First-principles data

| Crystal | Case | Functional | Remark | Result |
|---|---|---|---|---|
| freestanding Hf0.5Zr0.5O2 membrane with (100) faces and 7 cation layers, derived from the antipolar orthorhombic Pbca polymorph | Miller indices referred to a 10.0 × 5.2 × 5.1 Å cell, alternating Hf and Zr planes, clean surface | r²SCAN+rVV10 | not checked against measurements | ECoN in cation layer 1 (numbered from the side with the higher vacuum level) 4.8; ECoN in cation layer 2 (numbered from the side with the higher vacuum level) 6.4; ECoN in cation layer 3 (numbered from the side with the higher vacuum level) 6.2; ECoN in cation layer 4 (numbered from the side with the higher vacuum level) 6.8; ECoN in cation layer 5 (numbered from the side with the higher vacuum level) 6.9; ECoN in cation layer 6 (numbered from the side with the higher vacuum level) 6.8 |
| slab model of the orthorhombic Pca21 ZrO2 (011) surface (free-standing, 8 cation layers) | c as the polar axis, uptake of 5 H2O per surface in a 38 Å² cell | r²SCAN+rVV10 | not checked against measurements | effective CN in cation plane 1, counted from the surface toward which the polarization points 6.5; effective CN in cation plane 2, counted from the surface toward which the polarization points 6.8; effective CN in cation plane 3, counted from the surface toward which the polarization points 6.5; effective CN in cation plane 4, counted from the surface toward which the polarization points 6.5; effective CN in cation plane 5, counted from the surface toward which the polarization points 6.4; effective CN in cation plane 6, counted from the surface toward which the polarization points 6.5 |
| a free-standing (101) film of 12 cation layers cut from polar orthorhombic (Pca21) HfO2 | polar axis c, with 1 × (F⁻ added on the positive face and O replaced by F on the negative face) per 36 Å² cell | r²SCAN+rVV10 | not checked against measurements | effective CN in cation plane 1, counted from the surface toward which the polarization points 5.2; effective CN in cation plane 2, counted from the surface toward which the polarization points 6.7; effective CN in cation plane 3, counted from the surface toward which the polarization points 6.8; effective CN in cation plane 4, counted from the surface toward which the polarization points 6.7; effective CN in cation plane 5, counted from the surface toward which the polarization points 6.8; effective CN in cation plane 6, counted from the surface toward which the polarization points 6.8 |
| 6-cation-layer rutile (P42/mnm) TiO2(101) slab in vacuum | 2×1 lateral supercell (A = 50 Å²), top and bottom surfaces each carrying 2 HF | r²SCAN+rVV10 | not checked against measurements | mean effective coordination number CN_eff for cation plane 1 from the top surface and its counterpart from the bottom surface 4.6; mean effective coordination number CN_eff for cation plane 2 from the top surface and its counterpart from the bottom surface 5.7; mean effective coordination number CN_eff for cation plane 3 from the top surface and its counterpart from the bottom surface 5.9 |